First-principles data

hydrolysis of the Ge–O bond of Ge(OH)3-OSiH3 (a cluster model of SiGe oxide) in aqueous solution, 4 further explicit waters, in pure water, associative path / r2SCAN-D4/SMD//B3LYP-D4 (remark: this method missed its lab check; the change with temperature is unreliable) / common logarithm of the transition-state theory (TST) rate per bond per second in pure water at 80 °C: 5.9 / common logarithm of the transition-state theory (TST) rate per bond per second in pure water at 160 °C: 5.2
aqueous oxidation of the Si-Si bond of Si(OH)3-SiH2BH3⁻ (a cluster model of boron-doped silicon) by peracetic acid, 3 further explicit waters, etchant at 1 mol/L, multistep oxidation / ωB97M-V/C-PCM//B3LYP-D4 (remark: this method missed its lab check; the change with temperature is unreliable) / log10(k_Eyring/s⁻¹) per bond at 80 °C with 1 mol/L etchant: -4.0
Si–O bond scission in Si(OH)3-OSiH3, a molecular model of SiO2, via acidic hydrolysis with H3O⁺ in water, 6 further explicit waters, etchant at 1 mol/L, associative path / LC-ωPBE-D3(BJ)/SMD//B3LYP-D4 (remark: this method missed its lab check; the change with temperature is unreliable; probably too high, as the hydronium must stay beside the bond) / log10(k_Eyring/s⁻¹) per bond at 80 °C with 1 mol/L etchant: 0.5 / log10(k_Eyring/s⁻¹) per bond at 160 °C with 1 mol/L etchant: 1.0
aqueous cleavage of the Si-N bond of SiH3-NHSiH3 (a cluster model of hydrogen-rich nitride or polysilazane) by F⁻, 3 further explicit waters, etchant at 1 mol/L, associative path / ωB97M-V/SMD//B3LYP-D4 (remark: this method missed its lab check; rough, as its top isn't a saddle; ωB97M-V's Si-N barriers are far below those from measured etch rates) / log10(k_Eyring/s⁻¹) per bond at 25 °C with 1 mol/L etchant: -0.9 / dilute-limit log k at 25 °C (k = second-order Eyring rate constant per bond in M⁻¹ s⁻¹): -0.9
reaction of the HF2⁻ anion with Sn(OH)3–OSn(OH)3 (model compound for SnO2) that cleaves the Sn–O linkage in water, no further explicit waters, etchant at 1 mol/L, a path on which the metal first binds the new group / r2SCAN-D4/SMD//B3LYP-D4 (remark: this method missed its lab check; the change with temperature is unreliable; the metal has fewer neighbors than in many solids, so may react far more easily than its film; the metal may hold too few waters; with so few waters the barrier may be far off; ωB97M-V's barriers on metals are below measured ones; forms with a further bridge, which can be much lower, were left out) / log10(k_Eyring/s⁻¹) per bond at 80 °C with 1 mol/L etchant: 6.6
aqueous oxidation of the Si-Ge bond of SiH2-Ge on an edge of a ten-atom cage cut from silicon and capped with H, as on a (100) face, with Si elsewhere (a cluster model of SiGe) by peracetic acid, 3 further explicit waters, etchant at 1 mol/L, one-step oxidation / r2SCAN-D4/SMD//B3LYP-D4 (remark: this method missed its lab check; the change with temperature is unreliable; a structure keeps a stray imaginary mode; ωB97M-V's barriers for Ge and SiGe are far above those from measured etch rates) / log10(k_Eyring/s⁻¹) per bond at 80 °C with 1 mol/L etchant: 0.5
O-O-bond-conserving cleavage of the Si-N bond of Si(NH2)(OH)2-NHSiH3 by anionic HO2⁻ in water (cluster model of silicon nitride), 3 further explicit waters, etchant at 1 mol/L, associative path / r2SCAN-D4/SMD//B3LYP-D4 (remark: this method missed its lab check; the change with temperature is unreliable; a deeper minimum may come first, from which it would be higher; ωB97M-V's Si-N barriers are far below those from measured etch rates) / log10(k_Eyring/s⁻¹) per bond at 80 °C with 1 mol/L etchant: 7.4
Si-C scission of Si(OH)3-C6H5 by undissociated HF in water, modelling a low-k film before or after plasma exposure, 3 further explicit waters, etchant at 1 mol/L, direct path with no adduct / r2SCAN-D4/SMD//B3LYP-D4 (remark: this method missed its lab check; the change with temperature is unreliable) / log10(k_Eyring/s⁻¹) per bond at 80 °C with 1 mol/L etchant: -4.8
Zr–O bond cleavage by H3PO4 in the zirconium silicate cluster model ZrF3-OSi(OH)3 in aqueous solution, 3 further explicit waters, etchant at 1 mol/L, a path on which the metal first binds the new group / ωB97M-V/C-PCM//B3LYP-D4 (remark: this method missed its lab check; the change with temperature is unreliable; the metal has fewer neighbors than in many solids, so may react far more easily than its film; the metal may hold too few waters; ωB97M-V's barriers on metals are below measured ones; forms with a further bridge, which can be much lower, were left out) / log10(k_Eyring/s⁻¹) per bond at 80 °C with 1 mol/L etchant: 7.8 / log10(k_Eyring/s⁻¹) per bond at 160 °C with 1 mol/L etchant: 8.8
the aqueous cleavage of the Sn-O bond of Sn(OH)3-OSn(OH)3 (a cluster model of SnO2) by H3PO4, 2 further explicit waters, etchant at 1 mol/L, a path on which the metal first binds the new group / PBE0-D3(BJ)/SMD//B3LYP-D4 (remark: this method missed its lab check; the change with temperature is unreliable; rough, as its top isn't a saddle; the metal has fewer neighbors than in many solids, so may react far more easily than its film; the metal may hold too few waters; ωB97M-V's barriers on metals are below measured ones; forms with a further bridge, which can be much lower, were left out) / log10(k_Eyring/s⁻¹) per bond at 80 °C with 1 mol/L etchant: 6.0 / log10(k_Eyring/s⁻¹) per bond at 160 °C with 1 mol/L etchant: 7.4
aqueous cleavage of the Si-Si bond of Si(OH)-Si at a corner of a ten-atom cage cut from silicon and capped with H, as on a (111) face (a cluster model of silicon) by water (helped by NH3), 3 further explicit waters, etchant at 1 mol/L, direct path with no adduct / ωB97M-V/C-PCM//B3LYP-D4 (remark: this method missed its lab check; the change with temperature is unreliable) / log10(k_Eyring/s⁻¹) per bond at 80 °C with 1 mol/L etchant: 2.4
the aqueous cleavage of the Si-Si bond of SiF3-SiF3 (a cluster model of silicon) by OH⁻, 3 further explicit waters, etchant at 1 mol/L, associative path / PBE0-D3(BJ)/SMD//B3LYP-D4 (remark: this method missed its lab check; the change with temperature is unreliable) / log10(k_Eyring/s⁻¹) per bond at 80 °C with 1 mol/L etchant: 4.4
Si–Si cleavage through NH3-assisted water attack on Si(SiH3)3-SiH3 (a molecular model of silicon) in aqueous solution, 3 further explicit waters, etchant at 1 mol/L, associative path / LC-ωPBE-D3(BJ)/SMD//B3LYP-D4 (remark: this method missed its lab check; the change with temperature is unreliable) / log10(k_Eyring/s⁻¹) per bond at 80 °C with 1 mol/L etchant: -6.6
the aqueous cleavage of the Zr-O bond of ZrF3-OSi(OH)3 (a cluster model of a silicate of Zr) by HF2⁻, 3 further explicit waters, etchant at 1 mol/L, a path on which the metal first binds the new group / r2SCAN-D4/SMD//B3LYP-D4 (remark: this method missed its lab check; the change with temperature is unreliable; the metal has fewer neighbors than in many solids, so may react far more easily than its film; the metal may hold too few waters; ωB97M-V's barriers on metals are below measured ones; forms with a further bridge, which can be much lower, were left out) / log10(k_Eyring/s⁻¹) per bond at 80 °C with 1 mol/L etchant: 7.2
hydrolysis of the Si–Ge bond in the SiGe cluster model Si(GeH3)(OH)2-GeH3 by H2O in aqueous solution, 4 further explicit waters, in pure water, associative path / LC-ωPBE-D3(BJ)/SMD//B3LYP-D4 (remark: this method missed its lab check; the change with temperature is unreliable; ωB97M-V's barriers for Ge and SiGe are far above those from measured etch rates) / common logarithm of the transition-state theory (TST) rate per bond per second in pure water at 80 °C: -1.3 / common logarithm of the transition-state theory (TST) rate per bond per second in pure water at 160 °C: -0.5
Ti–O bond scission in Ti(OH)3-OTi(OH)3, a molecular model of TiO2, via acidic hydrolysis with H3O⁺ in water, 3 further explicit waters, etchant at 1 mol/L, hydrolysis / ωB97M-V/C-PCM//B3LYP-D4 (remark: this method missed its lab check; the change with temperature is unreliable; the metal has fewer neighbors than in many solids, so may react far more easily than its film; the metal may hold too few waters; ωB97M-V's barriers on metals are below measured ones; forms with a further bridge, which can be much lower, were left out) / log10(k_Eyring/s⁻¹) per bond at 80 °C with 1 mol/L etchant: 5.6 / log10(k_Eyring/s⁻¹) per bond at 160 °C with 1 mol/L etchant: 6.9
aqueous cleavage of the Sn-O bond of Sn(OH)3-OIn(OH)2(H2O) (a cluster model of an oxide of In, Ga, Zn or Sn, such as IGZO or ITO) by HF with H3O⁺, 3 further explicit waters, etchant at 1 mol/L, its parts already together, a path on which the metal first binds the new group / LC-ωPBE-D3(BJ)/SMD//B3LYP-D4 (remark: this method missed its lab check; the metal has fewer neighbors than in many solids, so may react far more easily than its film; the metal may hold too few waters; ωB97M-V's barriers on metals are below measured ones; forms with a further bridge, which can be much lower, were left out) / log10 of the per-bond transition state theory rate in s⁻¹ at 25 °C with 1 M preformed etchant complex: 3.4
the aqueous cleavage of the W-O bond of WO2(OH)-OWO2OH (a cluster model of WO3) by water, 2 further explicit waters, in pure water, hydrolysis / LC-ωPBE-D3(BJ)/SMD//B3LYP-D4 (remark: this method missed its lab check; the change with temperature is unreliable; rough, as its top isn't a saddle; the metal has fewer neighbors than in many solids, so may react far more easily than its film; the metal may hold too few waters; ωB97M-V's barriers on metals are below measured ones; forms with a further bridge, which can be much lower, were left out) / common logarithm of the transition-state theory (TST) rate per bond per second in pure water at 80 °C: 9.2 / common logarithm of the transition-state theory (TST) rate per bond per second in pure water at 160 °C: 9.9
Si–Ge bond oxidation by peracetic acid in water (Si(OH)3–Ge(SiH3)3 cluster model of SiGe), 3 further explicit waters, etchant at 1 mol/L, multistep oxidation / LC-ωPBE-D3(BJ)/SMD//B3LYP-D4 (remark: this method missed its lab check; the change with temperature is unreliable; ωB97M-V's barriers for Ge and SiGe are far above those from measured etch rates) / log10(k_Eyring/s⁻¹) per bond at 80 °C with 1 mol/L etchant: -2.2
Ge–Se bond scission in GeH2(OH)-SeGeH3, a molecular model of GeSe, via acidic hydrolysis with H3O⁺ in water, 3 further explicit waters, etchant at 1 mol/L, associative path / ωB97M-V/C-PCM//B3LYP-D4 (remark: this method missed its lab check; the change with temperature is unreliable; probably too high, as the hydronium must stay beside the bond) / log10(k_Eyring/s⁻¹) per bond at 80 °C with 1 mol/L etchant: -7.8 / log10(k_Eyring/s⁻¹) per bond at 160 °C with 1 mol/L etchant: -5.9
In–N bond scission in InCl2(H2O)-NHIn(OH)2(H2O), a molecular model of InN, via acidic hydrolysis with H3O⁺ in water, 3 further explicit waters, etchant at 1 mol/L, hydrolysis / ωB97M-V/C-PCM//B3LYP-D4 (remark: this method missed its lab check; the change with temperature is unreliable; the metal has fewer neighbors than in many solids, so may react far more easily than its film; the metal may hold too few waters; ωB97M-V's barriers on metals are below measured ones; forms with a further bridge, which can be much lower, were left out) / log10(k_Eyring/s⁻¹) per bond at 80 °C with 1 mol/L etchant: 1.6 / log10(k_Eyring/s⁻¹) per bond at 160 °C with 1 mol/L etchant: 3.6
aqueous-phase scission of the molybdenum–oxygen bond in MoO2(OH)-OMoO2OH (a molecular model for MoO3) by the F⁻ ion, 6 further explicit waters, etchant at 1 mol/L, a path on which the metal first binds the new group / LC-ωPBE-D3(BJ)/SMD//B3LYP-D4 (remark: this method missed its lab check; the change with temperature is unreliable; rough, as its top isn't a saddle; the metal has fewer neighbors than in many solids, so may react far more easily than its film; the metal may hold too few waters; ωB97M-V's barriers on metals are below measured ones; forms with a further bridge, which can be much lower, were left out) / log10(k_Eyring/s⁻¹) per bond at 80 °C with 1 mol/L etchant: 7.2
acid hydrolysis of the Si-O bond of Si(CH2CH2CF3)(OH)2-OSiH3 by H3O⁺ in water (cluster model of a low-k film or silane monolayer), 3 further explicit waters, etchant at 1 mol/L, associative path / ωB97M-V/C-PCM//B3LYP-D4 (remark: this method missed its lab check; the change with temperature is unreliable; probably too high, as the hydronium must stay beside the bond) / log10(k_Eyring/s⁻¹) per bond at 80 °C with 1 mol/L etchant: -4.2 / log10(k_Eyring/s⁻¹) per bond at 160 °C with 1 mol/L etchant: -3.1
the aqueous cleavage of the Si-O bond of Si(OH)2F-OSi(OH)3 (a cluster model of SiO2) by HF, 2 further explicit waters, etchant at 1 mol/L, associative path / PBE0-D3(BJ)/SMD//B3LYP-D4 (remark: this method missed its lab check; the change with temperature is unreliable) / log10(k_Eyring/s⁻¹) per bond at 80 °C with 1 mol/L etchant: 5.0